DFT results

According to rev-vdW-DF2, the reaction 2 Ru(s) + B2H6(g) → 2 RuB(s) + 3 H2(g) (remark: not checked against measurements) has a reaction energy from total electronic energies of -1.41 eV, a thermodynamic driving force as ΔG of reaction at 200 °C, each gas at 1 bar of -2.73 eV, a thermodynamic driving force as ΔG of reaction at 300 °C, each gas at 1 bar of -2.93 eV and a thermodynamic driving force as ΔG of reaction at 400 °C, each gas at 1 bar of -3.14 eV.
At the r2SCAN+rVV10//rev-vdW-DF2 level, the reaction Rh(CH2CHCH2)(CO)2(g) + 2 Al(CH3)2Cl(g) → RhAl(s) + Al(CH3)Cl2(g) + CH3CHCH2(g) + 3/2 C2H2(g) + 2 CO(g) + 5/2 H2(g) (remark: this method missed its lab check, putting depositions too far uphill) shows a reaction energy from total electronic energies of 3.75 eV, a thermodynamic driving force as ΔG of reaction at 200 °C, each gas at 1 bar of 0.32 eV, a thermodynamic driving force as ΔG of reaction at 300 °C, each gas at 1 bar of -0.27 eV and a thermodynamic driving force as ΔG of reaction at 400 °C, each gas at 1 bar of -0.86 eV.
At the RPBE//rev-vdW-DF2 level, the reaction Ir(acac)3(g) + 57/2 O3(g) → Ir(s) + 9 CO2(g) + 6 CO(g) + 57/2 O2(g) + 21/2 H2O(g) (acac: acetylacetonate) (remark: this method missed its lab check, putting depositions too far uphill) shows a reaction energy from total electronic energies of -95.20 eV, a thermodynamic driving force as ΔG of reaction at 200 °C, each gas at 1 bar of -112.79 eV, a thermodynamic driving force as ΔG of reaction at 300 °C, each gas at 1 bar of -116.43 eV and a thermodynamic driving force as ΔG of reaction at 400 °C, each gas at 1 bar of -120.00 eV.
At the optB88-vdW//rev-vdW-DF2 level, the reaction MoBr4(g) + 1/2 Si2H6(g) → Mo(s) + SiBr4(g) + 3/2 H2(g) (remark: this method missed its lab check, putting depositions too far uphill) shows a reaction energy from total electronic energies of -1.99 eV, a thermodynamic driving force as ΔG of reaction at 200 °C, each gas at 1 bar of -2.30 eV, a thermodynamic driving force as ΔG of reaction at 300 °C, each gas at 1 bar of -2.35 eV and a thermodynamic driving force as ΔG of reaction at 400 °C, each gas at 1 bar of -2.40 eV.
At the RPBE//rev-vdW-DF2 level, the reaction 3 IrCl(CO)3(g) + 13 SiH2I2(g) → Ir3Si5(s) + 13/2 SiI4(g) + 3/2 SiCl2(g) + 9 CO(g) + 13 H2(g) (remark: this method missed its lab check, putting depositions too far uphill) shows a reaction energy from total electronic energies of 2.00 eV, a thermodynamic driving force as ΔG of reaction at 200 °C, each gas at 1 bar of -5.78 eV, a thermodynamic driving force as ΔG of reaction at 300 °C, each gas at 1 bar of -7.21 eV and a thermodynamic driving force as ΔG of reaction at 400 °C, each gas at 1 bar of -8.65 eV.
At the RPBE//rev-vdW-DF2 level, the reaction 1/2 CoSi(s) + SiH2I2(g) → 1/2 CoSi2(s) + 1/2 SiI4(g) + H2(g) (remark: not checked against measurements) shows a reaction energy from total electronic energies of -0.01 eV, a thermodynamic driving force as ΔG of reaction at 200 °C, each gas at 1 bar of -0.19 eV, a thermodynamic driving force as ΔG of reaction at 300 °C, each gas at 1 bar of -0.22 eV and a thermodynamic driving force as ΔG of reaction at 400 °C, each gas at 1 bar of -0.25 eV.
According to r2SCAN+rVV10//rev-vdW-DF2, RhCl(CO)2(g) + 1/6 Al(CH3)3(g) = Rh(s) + 1/6 AlCl3(g) + 1/2 CH3Cl(g) + 2 CO(g) (remark: this method missed its lab check, putting depositions too far uphill) has a reaction energy from total electronic energies of 0.09 eV, a thermodynamic driving force as ΔG of reaction at 200 °C, each gas at 1 bar of -0.80 eV, a thermodynamic driving force as ΔG of reaction at 300 °C, each gas at 1 bar of -0.98 eV and a thermodynamic driving force as ΔG of reaction at 400 °C, each gas at 1 bar of -1.14 eV.
According to rev-vdW-DF2, the deposition of WSi2(s) from W(C6H6)2(g) and 4 SiH3Cl(g), releasing 2 SiCl2(g), 6 C2H2(g) and 6 H2(g) (remark: this method missed its lab check, putting depositions too far uphill) has a reaction energy from total electronic energies of 13.05 eV, a thermodynamic driving force as ΔG of reaction at 200 °C, each gas at 1 bar of 5.87 eV, a thermodynamic driving force as ΔG of reaction at 300 °C, each gas at 1 bar of 4.55 eV and a thermodynamic driving force as ΔG of reaction at 400 °C, each gas at 1 bar of 3.20 eV.
According to RPBE//rev-vdW-DF2, the reaction Ir(EtCp)(chd)(g) → Ir(s) + 35/4 C(s) + 17/4 CH4(g) (chd: 1,3-cyclohexadiene) (remark: this method missed its lab check, putting depositions too far uphill) has a reaction energy from total electronic energies of -4.66 eV, a thermodynamic driving force as ΔG of reaction at 200 °C, each gas at 1 bar of -6.84 eV, a thermodynamic driving force as ΔG of reaction at 300 °C, each gas at 1 bar of -7.24 eV and a thermodynamic driving force as ΔG of reaction at 400 °C, each gas at 1 bar of -7.62 eV.
According to r2SCAN+rVV10//rev-vdW-DF2, the reaction NiCp(NO)(g) + 4 SiH2I2(g) → NiSi2(s) + CpH(g) + 2 SiI4(g) + 7/2 H2(g) + NO(g) (remark: this method missed its lab check, putting depositions too far uphill) has a reaction energy from total electronic energies of -0.50 eV, a thermodynamic driving force as ΔG of reaction at 200 °C, each gas at 1 bar of -1.65 eV, a thermodynamic driving force as ΔG of reaction at 300 °C, each gas at 1 bar of -1.87 eV and a thermodynamic driving force as ΔG of reaction at 400 °C, each gas at 1 bar of -2.10 eV.
According to optB88-vdW//rev-vdW-DF2, the reaction TaCl5(g) + 4/3 (CH3)2NNH2(g) → TaN(s) + CH3NCH2(g) + 2/3 HCN(g) + 5 HCl(g) (remark: this method missed its lab check, putting depositions too far uphill) has a reaction energy from total electronic energies of 3.03 eV, a thermodynamic driving force as ΔG of reaction at 200 °C, each gas at 1 bar of -0.43 eV, a thermodynamic driving force as ΔG of reaction at 300 °C, each gas at 1 bar of -1.02 eV and a thermodynamic driving force as ΔG of reaction at 400 °C, each gas at 1 bar of -1.61 eV.
At the rev-vdW-DF2 level, the reaction 3 MoH2Cp2(g) + 1/2 Si2H6(g) → Mo3Si(s) + 6 CpH(g) + 3/2 H2(g) (remark: this method missed its lab check, putting depositions too far uphill) shows a reaction energy from total electronic energies of -0.87 eV, a thermodynamic driving force as ΔG of reaction at 200 °C, each gas at 1 bar of -3.74 eV, a thermodynamic driving force as ΔG of reaction at 300 °C, each gas at 1 bar of -4.37 eV and a thermodynamic driving force as ΔG of reaction at 400 °C, each gas at 1 bar of -4.99 eV.
According to rev-vdW-DF2, the reaction 1/2 [RhCl(PF3)2]2(g) + SiHCl3(g) + 3/2 H2(g) → RhSi(s) + 2 PF3(g) + 4 HCl(g) (remark: this method missed its lab check, putting depositions too far uphill) has a reaction energy from total electronic energies of 1.68 eV, a thermodynamic driving force as ΔG of reaction at 200 °C, each gas at 1 bar of -0.66 eV, a thermodynamic driving force as ΔG of reaction at 300 °C, each gas at 1 bar of -1.11 eV and a thermodynamic driving force as ΔG of reaction at 400 °C, each gas at 1 bar of -1.56 eV.
According to r2SCAN+rVV10//rev-vdW-DF2, the formation of solid IrAl from IrCl(CO)3(g) and 2 Al(CH3)3(g) with release of Al(CH3)2Cl(g), 3 CO(g) and 4 CH3(g) (remark: this method missed its lab check, putting depositions too far uphill) has a reaction energy from total electronic energies of 5.23 eV, a thermodynamic driving force as ΔG of reaction at 200 °C, each gas at 1 bar of 1.58 eV, a thermodynamic driving force as ΔG of reaction at 300 °C, each gas at 1 bar of 0.92 eV and a thermodynamic driving force as ΔG of reaction at 400 °C, each gas at 1 bar of 0.27 eV.
According to r2SCAN+rVV10//rev-vdW-DF2, the reaction 3 Al(CH3CH(CH2)CH3)3(g) + Sc(N(CH3)2)3(g) → Al3Sc(s) + 9/2 CH3CH(CH3)CH3(g) + 9/2 CH3C(CH2)CH3(g) + 3 CH3NCH2(g) + 3/2 H2(g) (remark: this method missed its lab check, putting depositions too far uphill) has a reaction energy from total electronic energies of 3.01 eV, a thermodynamic driving force as ΔG of reaction at 200 °C, each gas at 1 bar of -4.24 eV, a thermodynamic driving force as ΔG of reaction at 300 °C, each gas at 1 bar of -5.60 eV and a thermodynamic driving force as ΔG of reaction at 400 °C, each gas at 1 bar of -6.95 eV.
At the rev-vdW-DF2 level, the reaction 10/3 RuAl(s) + [RuF5]2(g) → 10/3 AlF3(s) + 16/3 Ru(s) (remark: this method missed its lab check, putting depositions too far uphill) shows a reaction energy from total electronic energies of -24.64 eV, a thermodynamic driving force as ΔG of reaction at 200 °C, each gas at 1 bar of -23.06 eV, a thermodynamic driving force as ΔG of reaction at 300 °C, each gas at 1 bar of -22.75 eV and a thermodynamic driving force as ΔG of reaction at 400 °C, each gas at 1 bar of -22.44 eV.
At the optB88-vdW//rev-vdW-DF2 level, the reaction Ni(CH2CHCH2)Cp(g) + 15/4 Al(CH3)3(g) → NiAl(s) + 11/4 Al(CH3)2Cp(g) + 27/4 H2(g) (remark: this method missed its lab check, putting depositions too far uphill) shows a reaction energy from total electronic energies of 0.88 eV, a thermodynamic driving force as ΔG of reaction at 200 °C, each gas at 1 bar of -1.98 eV, a thermodynamic driving force as ΔG of reaction at 300 °C, each gas at 1 bar of -2.37 eV and a thermodynamic driving force as ΔG of reaction at 400 °C, each gas at 1 bar of -2.78 eV.
At the rev-vdW-DF2 level, the reaction 3 CoSi(s) + CoH(PF3)4(g) → 4 CoP(s) + 3 SiF4(g) + 1/2 H2(g) (remark: this method missed its lab check, putting depositions too far uphill) shows a reaction energy from total electronic energies of -9.28 eV, a thermodynamic driving force as ΔG of reaction at 200 °C, each gas at 1 bar of -10.98 eV, a thermodynamic driving force as ΔG of reaction at 300 °C, each gas at 1 bar of -11.29 eV and a thermodynamic driving force as ΔG of reaction at 400 °C, each gas at 1 bar of -11.61 eV.
According to r2SCAN+rVV10//rev-vdW-DF2, the reaction TiBr4(g) + Si2Cl6(g) + 5 H2(g) → TiSi2(s) + 4 HBr(g) + 6 HCl(g) (remark: this method missed its lab check, putting depositions too far uphill) has a reaction energy from total electronic energies of 8.05 eV, a thermodynamic driving force as ΔG of reaction at 200 °C, each gas at 1 bar of 5.84 eV, a thermodynamic driving force as ΔG of reaction at 300 °C, each gas at 1 bar of 5.40 eV and a thermodynamic driving force as ΔG of reaction at 400 °C, each gas at 1 bar of 4.97 eV.
According to r2SCAN+rVV10//rev-vdW-DF2, the reaction 1/2 [RuF5]2(g) + 3/4 Si3H8(g) → RuSi(s) + 5/4 SiF4(g) + 3 H2(g) (remark: this method missed its lab check, putting depositions too far uphill) has a reaction energy from total electronic energies of -11.52 eV, a thermodynamic driving force as ΔG of reaction at 200 °C, each gas at 1 bar of -13.08 eV, a thermodynamic driving force as ΔG of reaction at 300 °C, each gas at 1 bar of -13.38 eV and a thermodynamic driving force as ΔG of reaction at 400 °C, each gas at 1 bar of -13.68 eV.
According to rev-vdW-DF2, the reaction Ni(iPr-dad)2(g) + 1/3 Si3H8(g) → NiSi(s) + 10/3 CH3CHCH2(g) + 2 CH3CN(g) + 2 HCN(g) + 10/3 H2(g) (iPr-dad: 1,4-diisopropyl-1,4-diazabutadiene) (remark: this method missed its lab check, putting depositions too far uphill) has a reaction energy from total electronic energies of 5.66 eV, a thermodynamic driving force as ΔG of reaction at 200 °C, each gas at 1 bar of -2.53 eV, a thermodynamic driving force as ΔG of reaction at 300 °C, each gas at 1 bar of -4.02 eV and a thermodynamic driving force as ΔG of reaction at 400 °C, each gas at 1 bar of -5.50 eV.
According to optB88-vdW//rev-vdW-DF2, Ru(CH2CHCHCH2)(CO)3(g) + 4/3 HCHO(g) → Ru(s) + 2 C2H2(g) + 13/3 CO(g) + 7/3 H2(g) (remark: this method missed its lab check, putting depositions too far uphill) has a reaction energy from total electronic energies of 7.33 eV, a thermodynamic driving force as ΔG of reaction at 200 °C, each gas at 1 bar of 2.28 eV, a thermodynamic driving force as ΔG of reaction at 300 °C, each gas at 1 bar of 1.38 eV and a thermodynamic driving force as ΔG of reaction at 400 °C, each gas at 1 bar of 0.49 eV.
At the optB88-vdW//rev-vdW-DF2 level, the reaction MoCl4(g) + 3 SiH4(g) → MoSi2(s) + SiCl4(g) + 6 H2(g) (remark: this method missed its lab check, putting depositions too far uphill) shows a reaction energy from total electronic energies of -3.83 eV, a thermodynamic driving force as ΔG of reaction at 200 °C, each gas at 1 bar of -5.12 eV, a thermodynamic driving force as ΔG of reaction at 300 °C, each gas at 1 bar of -5.35 eV and a thermodynamic driving force as ΔG of reaction at 400 °C, each gas at 1 bar of -5.60 eV.
At the optB88-vdW//rev-vdW-DF2 level, the reaction Ti(N(CH3)2)4(g) + 3/2 [Al(N(CH3)2)3]2(g) → Al3Ti(s) + 13 CH3NCH2(g) + 13/2 H2(g) (remark: this method missed its lab check, putting depositions too far uphill) shows a reaction energy from total electronic energies of 21.73 eV, a thermodynamic driving force as ΔG of reaction at 200 °C, each gas at 1 bar of 7.04 eV, a thermodynamic driving force as ΔG of reaction at 300 °C, each gas at 1 bar of 4.48 eV and a thermodynamic driving force as ΔG of reaction at 400 °C, each gas at 1 bar of 1.90 eV.